DFT results

TiNF2 on N/Ti-terminated TiN(100) by rev-vdW-DF2 (remark: this method missed its lab check) => formation energy taking Ti(s), HF(g), NH3(g) and H2(g) as the reference states -4.39 eV
surface-bound cyclo-CH(SiI2)CHCHCHCH on Si-terminated, (210)-oriented TiSi (unit cell with b < c < a) by RPBE//rev-vdW-DF2 (remark: the same calculation in rev-vdW-DF2 missed its lab check; some starts fell apart, so it may be short-lived) => E_f (vs. HI(g), SiH4(g), CH4(g), H2(g)) 4.98 eV
CH3C(C)CH2/Ru(10-11) adsorption system by RPBE//rev-vdW-DF2 (remark: the same calculation in rev-vdW-DF2 missed its lab check) => formation energy ΔEf with respect to gaseous CH4 and H2 3.80 eV
c-C(CHCH)CHCHCHCHCH/Mo(321) by rev-vdW-DF2 (remark: this method missed its lab check) => formation energy ΔEf with respect to gaseous CH4 and H2 5.51 eV
Mo(NH3)(PF3) adsorbed on Mo/N-terminated β-Mo2N(001) by optB88-vdW//rev-vdW-DF2 (remark: the same calculation in rev-vdW-DF2 missed its lab check; some starts fell apart, so it may be short-lived) => energy of formation from Mo(s), HF(g), PH3(g), NH3(g) and H2(g) -2.30 eV
an interstitial N2 molecule in amorphous In-Zn oxide (In:Zn = 1:5), at a site beside a void where it rests at charge 0 as an N2 molecule, with N bonded to no metal, and N bonded to In at 2.57 Å, Fermi level at the conduction band minimum, against N2 gas by HSE06 (relaxed in HSE06) (remark: a learned potential made the glass; not checked against measurements; without dispersion; one site in one model) => defect formation energy, q = 0 1.35 eV
CH3CHCH adsorbed on C49 TiSi2(021) with Si termination (a < c < b setting) by RPBE//rev-vdW-DF2 (remark: the same calculation in rev-vdW-DF2 missed its lab check) => formation energy ΔEf with respect to gaseous CH4 and H2 2.90 eV
interstitial O in amorphous In-Ga-Zn oxide (In:Ga:Zn = 2:1:3), at a site where it rests at charge 0 as a peroxide ion, with O bonded to Zn at 1.95 Å, Zn at 2.13 Å, In at 2.24 Å, and O bonded to Zn at 2.02 Å, Ga at 2.16 Å, Zn at 2.47 Å, Fermi level at the conduction band minimum, against ½O2 by DFT-r2SCAN (remark: a learned potential made the glass; not checked against measurements, and a related check on crystals missed; one site in one model; includes a lasting rearrangement of the glass) => defect formation energy, q = -2 -0.23 eV